First-principles data

We ran DFT (PBEsol) on PtPdV6Si4 in Pm (-2% uniaxial strain along [010]) and found that its DOS near EF (about ±0.4 eV) is 0.775 states/eV per atom, its strain energy is 2.441 meV/atom and its uniaxial normal stress (compression negative) is -2.603 GPa.
We ran DFT (r2SCAN) on Zn6GeO8 in No. 225 (at a pressure of 6 GPa) and found that its DOS near EF (about ±0.4 eV) is 0.196 states/eV per atom.
We ran rev-vdW-DF2 on WVSTe3 in No. 156 (AFM, alternating (0001) planes) and found that its DOS near EF (about ±0.4 eV) is 0.444 states/eV per atom, its largest atomic spin magnetic moment is 0.762 μB and its energy relative to the ferromagnetically initialized configuration is -0.06 meV per V atom.
When W3Se4 in No. 176 is calculated with DFT (r2SCAN) (remark: doubtful: the average over energy may be far from the value at the Fermi level itself, and can even change the other way), the DOS near EF (about ±0.4 eV) is 0.511 states/eV per atom.